Calculations on Hf2Ga3 (Fdd2, #43) with r²SCAN yield a ⟨V_Bader⟩(Hf) of 15.7 Å^3 and a ⟨V_Bader⟩(Ga) of 18.5 Å^3. Calculations on SrAg6Sn6 (Immm, #71) with r²SCAN yield a ⟨V_Bader⟩(Sr) of 19.8 Å^3, a ⟨V_Bader⟩(Ag) of 20.0 Å^3 and a ⟨V_Bader⟩(Sn) of 25.7 Å^3.